Crystal & Space group & System & Functional & Remark & Result \\
\hline
gas-phase ion-pair formation e⁻ + ZrCpBr → ZrCp⁺ + Br⁻ + e⁻ & - & - & r2SCAN-D4//ωB97X-D3(BJ) & not checked against measurements & thermochemical threshold at 0 K 7.10 eV \\
amorphous InGaZnO4 & - & O atom (bonded to 2 In and 2 Zn; 3.52 Å from the defect) at an O vacancy holding one H (charge +1; as H on metal; the missing O was bonded to 2 In, 1 Ga and 1 Zn; nearest metals Ga at 1.7 Å, In at 2.4 Å, Zn at 2.6 Å, In at 2.8 Å and Zn at 3.2 Å) & LAK on r2SCAN geometries & such values missed their lab check; a learned potential made the glass & C_Q (e²qQ/h) of ¹⁷O -3.02 MHz \\
clean Cu(111) & - & reaction Ta(NMe2)5 → C10H29N5Ta* + H* (by C-H scission; Ta(NMe2)5 = pentakis(dimethylamido)tantalum) at a full inhibitor layer of acetic acid (bound by AcOH → C2H3O2* + ½ H2; 6.7 per nm²), cell footprint 1.48 nm² & rev-vdW-DF2//r2SCAN+rVV10 & not checked against measurements; a product has no bond to the surface, and might desorb; the inhibitors move aside, over an unknown barrier & reaction energy before product desorption, relative to the separated reactants 1.40 eV \\
cubic Al$_{2}$Y & Fd$\bar{3}$m & Y_Al–Al_i defect pair, lowest-energy structure identified & RPBE + dilute-defect thermodynamics & not checked against measurements & effective defect formation energy E$_{f}$,eff from the local Arrhenius slope of concentration at 300 °C, stoichiometric compound 4.54 eV; Arrhenius formation energy at 300 °C in Al-rich material (0.2 at.% excess Al) 5.61 eV; Arrhenius formation energy at 300 °C in Y-rich material (0.2 at.% excess Y) 3.37 eV \\
reaction Ni(CO)$_{3}$(N$_{2}$)(g) → Ni(CO)$_{2}$(N$_{2}$)(g) + CO(g) & - & - & PBE0-D3(BJ)//ωB97X-D3(BJ) & not checked against measurements & BDE at 0 K 1.09 eV \\
initially pristine α-Al$_{2}$O$_{3}$(0001) with HBr adsorbed at 7.3 nm⁻² & - & simulation cell with a 1.37 nm² cross-section parallel to the surface & r2SCAN+rVV10 & a rebuilt layer, which a real surface needn't reach & average Bader charge, before surface modification, on surface O atoms that receive 1 added H -1.71 e; mean net atomic charge (Bader) after modification, surface O with 1 added H neighbors -1.51 e; avg. O-Al back bond length, surface before modification, intact bonds, surface O with 1 added H 1.804 Å; mean d(O–Al) of intact back bonds, post-modification, surface O with 1 added H 1.948 Å \\
H at a subsurface interstitial site of W(110) & - & 1.8 H nm⁻², minimum-energy site for 2.15 Å ≤ depth ≤ 4.3 Å & RPBE on rescaled rev-vdW-DF2 geometries & the same calculation in rev-vdW-DF2 missed its lab check on pure metals & dissociative absorption energy of gaseous H$_{2}$ per H atom (negative for exothermic uptake) 1.06 eV; energy relative to the adsorbed state H* 1.67 eV \\
electron-impact dissociative attachment of HfI$_{3}$ gas forming HfI$_{2}$ and I⁻ & - & - & CCSD(T)//ωB97X-D3(BJ) & not checked against measurements & thermochemical threshold at 0 K 0.68 eV \\